PBEsol+DMFT gives Mn2NiIn3 (space group P4/mmm) (+3% biaxial strain in the (110) plane) a highest long-lived on-site d-electron moment in the paramagnetic (PM) phase of 3.332 Bohr magnetons and a maximum instantaneous local moment of a d shell of 3.512 Bohr magnetons.
PBEsol+DMFT predicts that RuIrO4 (space group Pmn2_1) (+2.4% biaxial strain in the (001) plane, other dimensions held) has a highest long-lived on-site d-electron moment in the paramagnetic (PM) phase of 0.509 Bohr magnetons, a maximum instantaneous local moment of a d shell of 1.569 Bohr magnetons and a quasiparticle mass renormalisation of 1.285.